Formula & Space group & Case & Theory & Result \\
\hline
W2MoSi6 & C222, #21 & +2% equibiaxial strain in (001) & RPBE & total energy per atom referenced to zero strain 12.77 meV per atom; half-trace of the in-plane stress tensor (compression negative) 7.202 GPa \\
ordered W0.5Mo0.5S2 & - & free-standing 2D crystal, +2% uniaxial strain along the shortest lattice vector & GFN1-xTB (tight binding) & total energy per atom referenced to zero strain 3.443 meV per atom; uniaxial stress as force per unit width (positive for tension) 1.770 N/m \\